Computed values

m-zirconium dioxide, Al_Zr-Y_Zr, charge -1, spin 1/2, about C1 symmetry, nucleus: Zr with 7 O at 2.05 to 2.28 Å, 6.76 Å from the atom with the most spin
functional: PBEsol on HSE06 geometries
remark: this charge is never the stable one; the isotropic part is numerically unsure by about 3 MHz; the isotropic part lacks core polarization
isotropic ⁹¹Zr hyperfine coupling a: -1.79 MHz